## S1 Ti1 (P6_3/mmc), Co at the Ti position (Co_Ti), 1-in-18 replacement
r2SCAN results
degree of spin polarisation around EF: 1.54 %
largest on-site spin moment: 1.885 μB

## Al1 Ir1 Mn2 (F-43m)
r2SCAN+rVV10 results
remark: doubtful
degree of spin polarisation around EF: 8.72 %

## (110)-oriented Mn5 Nb4 Zr1 surface (P4/mmm), slab thickness = 4.3 Å
r2SCAN results
degree of spin polarisation around EF: -16.96 %
largest on-site spin moment: 3.110 μB

## 2H-NbS2 (P6_3/mmc), vanadium at the Nb position, 1-in-8 replacement
r2SCAN+D3(BJ) results
degree of spin polarisation around EF: -43.44 %
largest on-site spin moment: 1.398 μB

## Ni6ZnSn (P-6m2), neutral Zn-on-Ni antisite (site 1 of 2), 24-atom cell
r2SCAN results
remark: doubtful
degree of spin polarisation around EF: -22.97 %
net spin magnetisation per cell: 2.258 μB

## Ga4 Mn1 Ti1 (P4/mmm), vanadium at the Ti position, 1-in-4 replacement
r2SCAN+rVV10 results
remark: doubtful
degree of spin polarisation around EF: -5.16 %
largest on-site spin moment: 2.583 μB

## (100)-oriented Fe1 Pd1 Si2 Y1 surface (I-4m2), slab thickness = 5.9 Å
HSE06 results
degree of spin polarisation around EF: 16.41 %
largest on-site spin moment: 2.953 μB

## KCeSe4 (P4/nbm), (100) surface, 9.4 Å film
PBEsol results
degree of spin polarisation around EF: 84.66 %
largest on-site spin moment: 0.859 μB